Computed values

tetragonal ordered Zr₀.₂₅Ti₀.₇₅O₂ (P4̄m2, tetragonal), neutral point defect V_Ti (site 1 of 2), 48-atom simulation cell by r2SCAN => total magnetic moment per cell 4 μ_B, largest on-site spin moment 0.818 μ_B
tetragonal Y₂In₃Al₃N₈ (P4̄, tetragonal), neutral point defect V_In (site 1 of 2), 32-atom simulation cell by PBEsol+SOC => total magnetic moment per cell 1 μ_B, largest on-site spin moment 0.311 μ_B, maximum on-site orbital magnetic moment (absolute value) 0.001 μ_B
Sr3Ta2O8 (R-3m), neutral Sr vacancy (4-fold site), 52-atom cell by r²SCAN+rVV10 => total magnetic moment per cell 2 μ_B
tetragonal KHBr₂ (I4/mcm, tetragonal), point defect S_Br, 1/16 substitution by r²SCAN+rVV10 => total magnetic moment per cell 1 μ_B, largest on-site spin moment 0.169 μ_B
wurtzite ZnS (P63mc), Ir substituting for Zn, 1 in 18 by LDA => total magnetic moment per cell 3 μ_B, largest on-site spin moment 1.724 μ_B
Ni2GeO4 (Fd-3m), Zn substituting for Ge, 1 in 4 by r2SCAN => total magnetic moment per cell 14 μ_B, largest on-site spin moment 1.616 μ_B
rhombohedral CaCr₂HfO₆ (R3, rhombohedral), point defect Sn_Cr (site 1 of 2), 1/8 substitution by r2SCAN => total magnetic moment per cell 4 μ_B, largest on-site spin moment 2.741 μ_B
monoclinic ordered Zr₀.₅Ti₀.₅S₂ (C2/m, monoclinic), point defect Br_S (next to 2 Ti and 1 Zr), 1/24 substitution by DD-PBE0 (remark: doubtful) => total magnetic moment per cell 0.000 μ_B, largest on-site spin moment 0.076 μ_B
Cs3MnH5 (I4/mcm), Ba substituting for Cs (8-fold site), 1 in 12 by PBEsol => total magnetic moment per cell 19 μ_B, largest on-site spin moment 3.399 μ_B
CsCuZrSe3 (Cmcm), Br substituting for Se (6-fold site), 1 in 18 by PBEsol (remark: doubtful) => total magnetic moment per cell 0.310 μ_B, largest on-site spin moment 0.061 μ_B
orthorhombic CN (Pnnm, orthorhombic), point defect Co_C, 1/16 substitution by LDA => total magnetic moment per cell 1 μ_B, largest on-site spin moment 0.600 μ_B
tetragonal Tl₂MnSnTe₄ (I4̄2m, tetragonal), point defect Zn_Tl, 1/8 substitution by r²SCAN+rVV10 (remark: not the ground state) => total magnetic moment per cell 19 μ_B, largest on-site spin moment 4.508 μ_B
CaTiP2O8 (C2/m), neutral P interstitial, 36-atom cell by r2SCAN => total magnetic moment per cell 1 μ_B, largest on-site spin moment 0.571 μ_B
trigonal Ba₃SrNb₂O₉ (P3̄m1, trigonal), point defect H_O (6-fold site), 1/18 substitution by LAK (remark: doubtful: the moment doesn't fit the electron count, so bands are partly filled on this k-mesh) => total magnetic moment per cell 0.501 μ_B, largest on-site spin moment 0.202 μ_B
trigonal CaMgS₂O₈ (P3̄m1, trigonal), point defect Au_Mg, 1/6 substitution by PBEsol+U => total magnetic moment per cell 1 μ_B, largest on-site spin moment 0.500 μ_B
wurtzite CdTe, point defect Sn_Te, 1/18 substitution by PBEsol+D3(BJ) (remark: doubtful) => total magnetic moment per cell 0.251 μ_B, largest on-site spin moment 0.038 μ_B
rhombohedral In₃GaAl₂N₆ (R3, rhombohedral), neutral point defect V_In, 24-atom simulation cell by r²SCAN+D3(BJ) => total magnetic moment per cell 3 μ_B, largest on-site spin moment 0.621 μ_B
cubic Co₄B₆O₁₃ (I4̄3m, cubic), point defect Cu_Co, 1/8 substitution by rMS-RPBEl (remark: not the ground state) => total magnetic moment per cell 22 μ_B, largest on-site spin moment 2.688 μ_B
α-CaB₂H₈ (Fddd, orthorhombic), neutral point defect V_H (site 1 of 2), 44-atom simulation cell by rSCAN => total magnetic moment per cell 1 μ_B, largest on-site spin moment 0.131 μ_B
orthorhombic LaGaO3 (Pnma), Cd substituting for Ga, 1 in 8 by r²SCAN+rVV10 => total magnetic moment per cell 1 μ_B, largest on-site spin moment 0.142 μ_B
Fe5B2Si (I4/mcm), Al substituting for B, 1 in 8 by HSE06 (remark: doubtful) => total magnetic moment per cell 52.86 μ_B
monoclinic In₂Al₃P₂As₃ (Cm, monoclinic), neutral point defect V_P (next to 2 Al and 2 In), 30-atom simulation cell by r²SCAN+D3(BJ) (remark: doubtful) => total magnetic moment per cell 0.000 μ_B, largest on-site spin moment 0.000 μ_B
3R β-CuCNS (R3m), Se substituting for Cu, 1 in 16 by r2SCAN (remark: doubtful) => total magnetic moment per cell 0.466 μ_B, largest on-site spin moment 0.028 μ_B
CoNi2Zn (I4/mmm), Pt substituting for Co, 1 in 8 by r²SCAN+rVV10 (remark: doubtful) => total magnetic moment per cell 20.9 μ_B